ZnPb₃STeSe₂ [Amm2, #38] by PET-OMAD-S (machine-learned potential) (remark: doubtful: the cell and its end members may not have kept one structure) -> energy of mixing ΔE_mix (reference states: Pb₃ZnSTe₃ and Pb₃ZnSSe₃, both in space group Amm2) 28.86 meV per atom